Simulation summary

Compound & System & Functional & Result \\
\hline
gaseous GeH2(GeH3) & name: (germyl)dihydridogermanium & ωB97X-D3(BJ) & zero-point energy 1.030 eV; lowest harmonic wavenumber 113 cm-1; highest harmonic wavenumber 2188 cm-1 \\
gaseous SnH2(NH2) & name: amidodihydridotin & ωB97X-D3(BJ) & zero-point energy 1.025 eV; lowest harmonic wavenumber 235 cm-1; highest harmonic wavenumber 3657 cm-1 \\
gaseous MoCpCl(CO)2⁻ & doublet, anion of: dicarbonylchloro(cyclopentadienyl)molybdenum & ωB97X-D3(BJ) & zero-point energy 2.771 eV \\
gaseous RuCl2Br⁻ & quintet, anion of: bromodichlororuthenium & ωB97X-D3(BJ) & zero-point energy 0.065 eV \\